RPBE gives Si diffusion along the Σ5(310)[001] symmetric tilt GB in bcc W (remark: the same calculation in r2SCAN missed its lab check) a segregation energy relative to the most stable site in bulk W (negative = favourable) of -1.05 eV.